{"formula": "orthorhombic Mg3Ir2Cu", "sg": "Cmmm, orthorhombic", "case": "(100)-oriented surface, 6.4 Å film", "xc": "LDA", "computed band gap [eV]": 0.00}